Calculated properties

According to HSE12, cubic Mn2FeGa(110) in Fm-3m (d_slab = 4.1 Å) has a computed VBM–CBM gap of 0.00 eV.
According to HSEsol, the (010) surface of ZrCoGe in Pnma (7.8 Å film) has a computed VBM–CBM gap of 0.00 eV.
According to DFT (PBEsol), rhombohedral Pb3Sn2Se5(11-20) in R-3m (d_slab = 8.5 Å) has a computed VBM–CBM gap of 0.75 eV.
At the MS0 level, Ba2SrIrO6 in C2/m shows a computed VBM–CBM gap of 0.23 eV.
At the DFT (LDA) level, an ultrathin sheet of monoclinic WVS4 in Cm (1L nanosheet) shows a computed VBM–CBM gap of 0.00 eV.
At the hybrid DFT (HSE06) level, orthorhombic ordered Mg0.5Zn0.5O in Pmmn shows a computed VBM–CBM gap of 4.19 eV. As measured, Mg0.5Zn0.5O (alloy) has a band gap of 4.5 eV (film, metastable solid solution).
At the optB86b-vdW level, hexagonal Mg2Ga(0001) in P6_3/mmc (d_slab = 21.6 Å) shows a computed VBM–CBM gap of 0.00 eV.
According to hybrid DFT (HSE06), tetragonal W3RuIr2(101) in P4/mmm (d_slab = 8.0 Å) has a computed VBM–CBM gap of 0.00 eV.
According to GW (G0W0 from r²SCAN), monoclinic CuZnHgBSe4 in C2 has a computed VBM–CBM gap of 0.85 eV.
According to hybrid DFT (HSE06), orthorhombic LaZrCu(001) in Cmcm (d_slab = 4.9 Å) has a computed VBM–CBM gap of 0.00 eV.
According to hybrid DFT (HSE06), orthorhombic NiCu3(001) in Pmmn (d_slab = 8.6 Å) has a computed VBM–CBM gap of 0.00 eV. Experiment gives bulk Cu0.75Ni0.25 (alloy, Fm-3m) a band gap of 0 eV (metallic, no gap).
At the hybrid DFT (HSE06) level, orthorhombic ScPtIn2(001) in Cmcm (d_slab = 11.4 Å) shows a computed VBM–CBM gap of 0.00 eV.
According to DFT (PBEsol), a (110)-oriented slab of Ti2VSn (film thickness ~12 Å, plane indexed on the ordered lattice) has a computed VBM–CBM gap of 0.00 eV.
According to r²SCAN+SOC, rhombohedral AgSn2Sb(11-20) in R-3m (d_slab = 8.4 Å) has a computed VBM–CBM gap of 0.00 eV.
At the DFT (PBEsol) level, cubic HfZrRuCo(110) in F-43m (d_slab = 4.5 Å) shows a computed VBM–CBM gap of 0.00 eV.
At the WC level, monoclinic NaLa2TlSe4 in P2/m shows a computed VBM–CBM gap of 1.31 eV.
At the hybrid DFT (HSE06) level, hexagonal MgLaZn(10-10) in P-62m (d_slab = 19.1 Å) shows a computed VBM–CBM gap of 0.00 eV.
At the hybrid DFT (HSE06) level, CdHg4Se2Te3 in Cm shows a computed VBM–CBM gap of 0.00 eV.
According to DFT (r2SCAN), the (11-20) surface of La2NiCuGe2 in P-6m2 (6.2 Å film) has a computed VBM–CBM gap of 0.00 eV.
At the r²SCAN-L level, the (110) surface of Mg2Si3O8 in C2/m (14.2 Å film) shows a computed VBM–CBM gap of 4.68 eV.
According to DFT (r2SCAN), the (10-10) surface of LaPdHg in P-62m (13.4 Å film) has a computed VBM–CBM gap of 0.00 eV.
According to DFT (LDA), tetragonal Ti2TaIr(110) in P4/mmm (d_slab = 4.4 Å) has a computed VBM–CBM gap of 0.00 eV.
According to hybrid DFT (HSE06), a (001)-oriented slab of Ni4Au2Si7 (thickness of about 8 Å, with substitution of the outermost Ni by Pd) has a computed VBM–CBM gap of 0.00 eV.
At the rVV10 level, monoclinic In3GaTe2Se2 in Pm shows a computed VBM–CBM gap of 0.00 eV.
At the DFT (r2SCAN) level, a (0001)-oriented slab of Au2Ag3 (~12 Å slab cut parallel to the {111} planes of the cubic parent structure) shows a computed VBM–CBM gap of 0.00 eV.
According to hybrid DFT (HSE06), tetragonal BaZn2AsSb(100) in P4/nmm (d_slab = 4.8 Å) has a computed VBM–CBM gap of 0.00 eV.
According to hybrid DFT (HSE06), hexagonal Sc3RhAl3Si2(10-10) in P-62m (d_slab = 17.1 Å) has a computed VBM–CBM gap of 0.00 eV.
According to DFT (PBEsol), tetragonal RuIr3(110) in P4/mmm (d_slab = 7.6 Å) has a computed VBM–CBM gap of 0.00 eV.
According to HSE12, tetragonal Ru4CoAl5(110) in P4/mmm (d_slab = 8.3 Å) has a computed VBM–CBM gap of 0.00 eV.
According to SCAN, rhombohedral Nb2V3Al in R-3m has a computed VBM–CBM gap of 0.00 eV.
According to hybrid DFT (HSE06), tetragonal HfZr2CN2(110) in I4/mmm (d_slab = 11.4 Å) has a computed VBM–CBM gap of 0.00 eV.
According to MS-PBEl, the (10-11) surface of ZrCr6Ge6 in P6/mmm (11.5 Å film) has a computed VBM–CBM gap of 0.00 eV.